formula, space group, case, theory, remark, result
intermetallic AlNb4, "I4/m, tetragonal", -, PET-MAD-S 1.6 (machine-learned potential), -, lowest zone-center optical phonon frequency (negative if imaginary) 148.4 cm-1
In2TeSe, "Cm, monoclinic", "+3% strain along the [010] axis, no transverse cell relaxation", rVV10, doubtful: it relaxed to a cell whose proportions differ from the given one's by over 8%, lowest zone-center optical phonon frequency (negative if imaginary) 48.10 cm-1
AgCuPS4, I-4, -3% biaxial strain in the (001) plane, GGA-PBEsol, -, lowest zone-center optical phonon frequency (negative if imaginary) 56.68 cm-1
Pb3SnSeTe3, "P4/mmm, tetragonal", biaxially strained by +2% in the (001) plane, GAM, -, lowest zone-center optical phonon frequency (negative if imaginary) -79.39 cm-1
intermetallic CaRhZn, "Imma, orthorhombic", -, PET-OMAD-S (machine-learned potential), -, lowest zone-center optical phonon frequency (negative if imaginary) 98.57 cm-1
LiVO3, Cm, -, PET-OMAD-S (machine-learned potential), -, lowest zone-center optical phonon frequency (negative if imaginary) 54.81 cm-1
Ca2CuNiGe2 (calcium copper nickel germanide), "P-4m2, tetragonal", -, HSE06 hybrid DFT, -, lowest zone-center optical phonon frequency (negative if imaginary) 65.30 cm-1
Ag2TlBiI4Br2, "P1, triclinic", using the Na2TlBiI4Br2 cell parameters, GGA-PBEsol, -, "lowest zone-center optical phonon frequency (negative if imaginary) 21.53 cm-1; mean high-frequency relative permittivity 5.800; n_avg (long-wavelength limit, mean over directions) 2.408"
Na4RaP2 (sodium radium phosphide), "R-3m, rhombohedral", "ε_[1-100] = -3%, uniaxial", r2SCAN meta-GGA, -, lowest zone-center optical phonon frequency (negative if imaginary) 53.94 cm-1
intermetallic CoPdNi4, "Cmmm, orthorhombic", -, GGA-PBEsol, -, lowest zone-center optical phonon frequency (negative if imaginary) 156.8 cm-1
Sc2InY3N6 (scandium indium yttrium nitride), "P-3m1, trigonal", -, GGA-PBEsol, -, lowest zone-center optical phonon frequency (negative if imaginary) 76.21 cm-1
intermetallic Cd3Ga2, "P-3m1, trigonal", using the Ag3Ga2 cell parameters, GGA-PBEsol, -, lowest zone-center optical phonon frequency (negative if imaginary) 55.65 cm-1
Cr3Si (chromium silicide), "Fm-3m, cubic", using the Co3Si cell parameters, r2SCAN meta-GGA, doubtful, lowest zone-center optical phonon frequency (negative if imaginary) 286.8 cm-1
Li5Cu, P4/mmm, -, PET-OMAD-S (machine-learned potential), -, lowest zone-center optical phonon frequency (negative if imaginary) 80.22 cm-1
Mg2Hg3STe4, "R3m, rhombohedral", -, PET-OMat-S (machine-learned potential), -, lowest zone-center optical phonon frequency (negative if imaginary) 10.49 cm-1
CdZrGeO5, "C2/c, monoclinic", -, r2SCAN meta-GGA, -, lowest zone-center optical phonon frequency (negative if imaginary) -65.51 cm-1
CdSn2As2 (cadmium tin arsenide), "R-3m, rhombohedral", shear strain of +4.5% between the [11-20] and [1-100] directions, DFT-LDA, -, lowest zone-center optical phonon frequency (negative if imaginary) 57.84 cm-1
intermetallic Ta5Zr, "Cmmm, orthorhombic", using the Ta5Nb cell parameters, PET-OMat-S (machine-learned potential), -, lowest zone-center optical phonon frequency (negative if imaginary) 54.95 cm-1
LaGaSe2, Pmn21, -, HSE06 hybrid DFT, -, lowest zone-center optical phonon frequency (negative if imaginary) 50.82 cm-1
intermetallic Cr2Tl, "I4/mmm, tetragonal", -, HSE06 hybrid DFT, -, lowest zone-center optical phonon frequency (negative if imaginary) 128.9 cm-1
K3NaMoWO8, P3m1, "+1% uniaxial strain along [11-20], other dimensions held", r2SCAN meta-GGA, -, lowest zone-center optical phonon frequency (negative if imaginary) 13.91 cm-1
InAl4P2Sb3, R3m, -, r2SCAN meta-GGA, -, lowest zone-center optical phonon frequency (negative if imaginary) 33.68 cm-1; average lattice thermal conductivity at 300 K 15.56 W/(m·K); lattice thermal conductivity perpendicular to the c axis at 300 K 20.07 W/(m·K); average κL at 300 K (isotopically pure) 15.77 W/(m·K)
BaAg2SiS2Te2, "C2, monoclinic", -, GGA-PBEsol, -, lowest zone-center optical phonon frequency (negative if imaginary) -35.94 cm-1
Ga, "Cmcm, orthorhombic", 9 GPa, PET-OMat-S (machine-learned potential), doubtful: it relaxed to a cell whose proportions differ from the given one's by over 8%, lowest zone-center optical phonon frequency (negative if imaginary) 67.76 cm-1